{"formula": "tetragonal La4CoTe2", "sg": "#139", "xc": "r²SCAN+rVV10", "remark": "doubtful: it includes the strain energy of another functional's geometry", "ΔH_f [eV atom⁻¹]": -1.00}
{"formula": "orthorhombic BeHg2S3", "sg": "#36", "xc": "PET-OMat-S (machine-learned potential)", "ΔH_f [eV atom⁻¹]": -0.41}
{"formula": "CrFe2Pd8", "sg": "C2/m", "xc": "DFT-PBEsol", "remark": "not the ground state", "ΔH_f [eV atom⁻¹]": -0.04}
{"formula": "TiTaSe4", "sg": "C2/m", "xc": "PET-OMAD-S (machine-learned potential)", "ΔH_f [eV atom⁻¹]": -0.76}
{"formula": "monoclinic ordered LiTe0.5S1.5", "sg": "#14", "xc": "DFT-HSE06", "remark": "doubtful: it includes the strain energy of another functional's geometry", "ΔH_f [eV atom⁻¹]": -0.73}
{"formula": "tetragonal Sc4ZrAg5", "sg": "#123", "xc": "r²SCAN+SOC", "remark": "doubtful: it includes the strain energy of another functional's geometry", "ΔH_f [eV atom⁻¹]": -0.22}
{"formula": "orthorhombic Be3HgTe2S2", "sg": "#35", "xc": "WC", "ΔH_f [eV atom⁻¹]": -0.46}
{"formula": "rhombohedral Zr3ON", "sg": "#161", "xc": "DFT-r2SCAN", "ΔH_f [eV atom⁻¹]": -1.99}
{"formula": "tetragonal SrAu5Zn", "sg": "#119", "xc": "PET-MAD-S 1.6 (machine-learned potential)", "ΔH_f [eV atom⁻¹]": -0.45}
{"formula": "NbV4Fe5", "sg": "P4/mmm", "xc": "DFT-r2SCAN", "remark": "doubtful", "ΔH_f [eV atom⁻¹]": -0.03}
{"formula": "tetragonal LaTeSe2O", "sg": "#129", "xc": "BEEF-vdW", "remark": "doubtful: it includes the strain energy of another functional's geometry", "ΔH_f [eV atom⁻¹]": -1.61}
{"formula": "orthorhombic W2B3", "sg": "#44", "xc": "DFT-r2SCAN", "ΔH_f [eV atom⁻¹]": -0.30}